With r²SCAN, we obtain for ThPd (Pnma) a mass per unit volume of 11.51 g/cm3, a decomposition energy (negative if stable) of -34 meV/atom, a cohesive energy of 5.79 eV per atom and a N(E_F) of 0.84 per eV per atom.

Calculations on NaBaLuF6 (P1) with r²SCAN yield a mass per unit volume of 4.64 g/cm3 and a cohesive energy of 5.33 eV per atom.

With r2SCAN+rVV10, we obtain for K2Na(BF4)3 (C2) an average volume per atom of 14.9 Å^3/atom.

Calculations on Ca(BF4)F (C2/c) with r2SCAN+rVV10 yield a magnetic moment per atom of 0.00 μB per atom.

Calculations on KRhTe2 (P-3m1) with r2SCAN+rVV10 yield a mass per unit volume of 5.94 g/cm3 and a cohesive energy of 3.68 eV per atom.

Calculations on BaCuCl (P4/nmm) with HSE06 yield a theoretical band gap E_g of 1.24 eV.

Calculations on NaBiNb2S4 (R-3m) with r2SCAN+rVV10 yield a heat of formation of -1.21 eV per atom.

With an independent-particle absorption spectrum (r2SCAN, shifted to HSE06's gap), we obtain for KCdF3 (P4/mbm) (gap: HSE06, wavelength: 589, thickness: 500) a ν_d of 72.2.

Calculations on MoSi2-type Zr2Pd (I4/mmm) with PBEsol yield an electron-phonon resistivity at 300 K of 20.5 uOhm cm.

Calculations on NaCaAs (F-43m) with r²SCAN yield an ion-clamped dielectric constant (r²SCAN) of 5.71.

Calculations on Cs2AgPdCl5 (P4/mmm) with HSE06 yield a theoretical band gap E_g of 1.68 eV.

With r²SCAN, we obtain for LiZnIn (Pmma) a magnetic moment per atom of 0.00 μB per atom.